Calculated properties

ωB97M-V//ωB97X-D3(BJ) gives the reaction of HfI4 with CH3SH to form Hf(CH3S)I3 and HI in the gas phase (remark: this method missed its lab check on transition metals' reaction enthalpies) a molar reaction enthalpy ΔrH at T = 298 K of 44.1 kJ/mol, a ΔG_rxn (100 °C, 1 bar) of 44.4 kJ/mol, a ΔG_rxn (200 °C, 1 bar) of 44.4 kJ/mol, a ΔG_rxn (300 °C, 1 bar) of 44.3 kJ/mol and a ΔG_rxn (400 °C, 1 bar) of 44.0 kJ/mol.

r2SCAN-D4//ωB97X-D3(BJ) predicts that the homogeneous gas reaction in which InF3 and SnCl4 swap ligands to yield InClF2 and SnCl3F (remark: not checked against measurements) has a molar reaction enthalpy ΔrH at T = 298 K of -31.5 kJ/mol.

PBE0-D3(BJ)//ωB97X-D3(BJ) gives the homogeneous gas reaction in which MoO2F2 and TiCl4 swap ligands to yield MoO2ClF and TiCl3F (remark: not checked against measurements) a molar reaction enthalpy ΔrH at T = 298 K of -24.4 kJ/mol.

PW6B95-D3(BJ)//ωB97X-D3(BJ) predicts that the gas-phase ligand exchange Ta((CH3)3CN)(N(CH3)2)3 + SiH2I2 → Ta((CH3)3CN)(N(CH3)2)2I + SiH2IN(CH3)2 (remark: not checked against measurements) has a molar reaction enthalpy ΔrH at T = 298 K of -82.5 kJ/mol.

ωB97M-V//ωB97X-D3(BJ) gives the gas-phase ligand exchange Cu(P(CH3)3)(acac) + SiH2Cl2 → Cu(P(CH3)3)Cl + SiH2ClOC(CH3)(CHC(CH3)(O)) (acac: acetylacetonate) (remark: not checked against measurements) a molar reaction enthalpy ΔrH at T = 298 K of -34.4 kJ/mol, a ΔG_rxn (100 °C, 1 bar) of -31.4 kJ/mol, a ΔG_rxn (200 °C, 1 bar) of -30.8 kJ/mol, a ΔG_rxn (300 °C, 1 bar) of -30.2 kJ/mol and a ΔG_rxn (400 °C, 1 bar) of -29.6 kJ/mol.

r2SCAN-D4//ωB97X-D3(BJ) predicts that the reaction of TaBr3I2 with HI to form TaBr2I3 and HBr in the gas phase (remark: the same calculation in ωB97M-V missed its lab check on transition metals' reaction enthalpies) has a molar reaction enthalpy ΔrH at T = 298 K of 12.7 kJ/mol.

r2SCAN-D4//ωB97X-D3(BJ) gives the gas-phase ligand exchange SiH(CH3)3 + SiH4 → SiH2(CH3)2 + SiH3CH3 (remark: not checked against measurements) a molar reaction enthalpy ΔrH at T = 298 K of 4.3 kJ/mol.

PW6B95-D3(BJ)//ωB97X-D3(BJ) predicts that the reaction of WHBr4 with H2 to form WH2Br3 and HBr in the gas phase (remark: the same calculation in ωB97M-V missed its lab check on transition metals' reaction enthalpies; strong spin-orbit coupling is left out) has a molar reaction enthalpy ΔrH at T = 298 K of 80.5 kJ/mol.

r2SCAN-D4//ωB97X-D3(BJ) predicts that the reaction of SiH2I2 with CH3CH2OH to form SiHI2OCH2CH3 and H2 in the gas phase has a molar reaction enthalpy ΔrH at T = 298 K of -107.8 kJ/mol.

PBE0-D3(BJ)//ωB97X-D3(BJ) predicts that the gas-phase abstraction Mo((CH3)3CN)2(N(CH3)2)2 + CH3 → Mo((CH3)3CN)2(CH3NCH2)(N(CH3)2) + CH4 (remark: the same calculation in ωB97M-V missed its lab check on transition metals' reaction enthalpies) has a molar reaction enthalpy ΔrH at T = 298 K of -72.5 kJ/mol.

PW6B95-D3(BJ)//ωB97X-D3(BJ) predicts that the gas-phase abstraction Ru(chd)(CO)3 + F → Ru(cyclo[CH2CHCHCHCHCH])(CO)3 + HF (chd: 1,3-cyclohexadiene) (remark: the same calculation in ωB97M-V missed its lab check on transition metals' reaction enthalpies) has a molar reaction enthalpy ΔrH at T = 298 K of -203.5 kJ/mol.

CCSD(T)//ωB97X-D3(BJ) gives the gas-phase protolysis RuH(O)F3 + H2 → RuH2(O)F2 + HF (remark: the same calculation in ωB97M-V missed its lab check on transition metals' reaction enthalpies; a species has a lower, rearranged form) a molar reaction enthalpy ΔrH at T = 298 K of -55.1 kJ/mol.

CCSD(T)//ωB97X-D3(BJ) predicts that the gas-phase ligand exchange SiH2(CH3)(N(CH3)2) + SiH4 → SiH3N(CH3)2 + SiH3CH3 (remark: not checked against measurements) has a molar reaction enthalpy ΔrH at T = 298 K of 6.5 kJ/mol.

PW6B95-D3(BJ)//ωB97X-D3(BJ) predicts that the gas-phase ligand exchange Mo((CH3)3CN)2Cl2 + Al(CH3)3 → Mo((CH3)3CN)2(CH3)Cl + Al(CH3)2Cl (remark: not checked against measurements) has a molar reaction enthalpy ΔrH at T = 298 K of -33.2 kJ/mol.

CCSD(T)//ωB97X-D3(BJ) predicts that the bimolecular oxidative-addition reaction between PtCl2(CO)(g) and Cl2(g) producing PtCl4(CO)(g) (remark: the same calculation in ωB97M-V missed its lab check on transition metals' reaction enthalpies) has a molar reaction enthalpy ΔrH at T = 298 K of -53.1 kJ/mol.

ωB97M-V//ωB97X-D3(BJ) gives the gas-phase ligand exchange Al(CH3)2Cl + Si(CH3)3(N(CH3)2) → Al(N(CH3)2)(CH3)Cl + Si(CH3)4 (remark: not checked against measurements) a molar reaction enthalpy ΔrH at T = 298 K of -34.9 kJ/mol, a ΔG_rxn (100 °C, 1 bar) of -24.1 kJ/mol, a ΔG_rxn (200 °C, 1 bar) of -21.9 kJ/mol, a ΔG_rxn (300 °C, 1 bar) of -19.7 kJ/mol and a ΔG_rxn (400 °C, 1 bar) of -17.6 kJ/mol.